Simulation summary

* LaVO4 [P21/c]: Boltzmann equation in r2SCAN share of the lattice thermal conductivity that is tunnelling between modes at 300 K by the Boltzmann equation in r2SCAN 18.97 %, ratio of the best direction's lattice thermal conductivity to the worst's at 300 K by the Boltzmann equation in r2SCAN 1.33, lattice thermal conductivity in r2SCAN at 300 K in the worst direction 2.00 W/(m K), mean width of the phonons, as a share of their frequency, at 300 K by the Boltzmann equation in r2SCAN 2.97 %, mean lattice thermal conductivity at 300 K by the Boltzmann equation in r2SCAN 2.27 W/(m K)
* Ag₂MgGeTe₄ [I4̄, no. 82]: HSE06+D3 formation energy -0.3 eV per atom
* GaSbTe [Pnma], temperature: 900, bands: hse06, carriers: holes, doping: 19: strained cells' stresses (r2SCAN) longitudinal modulus, as AMSET was given it 28 GPa
* Sr2CuSi [R3m]: first-order quasi-harmonic phonons in HSE06+D3 (with r2SCAN's k-mesh correction) volume at 300 K with vibrations by HSE06 30.52 Å³ per atom, share of the positive part of the expansion at 300 K that modes with a negative Grüneisen parameter cancel, by HSE06 0.00 %